We ran PBEsol on HSE06 geometries on substitutional indium on the gallium site neighboring substitutional lithium on the gallium site in GaN (charge 0, spin 1, about C1 symmetry, nucleus: Ga with 4 N at 1.92 to 1.95 Å, 1.95 Å from the atom with the most spin) (remark: the isotropic part lacks core polarization) and found that its ⁶⁹Ga isotropic hyperfine coupling is -34.6 MHz and its Ga-69 dipolar hyperfine constant A_dip (A∥ = A_iso + 2A_dip) is 1.04 MHz.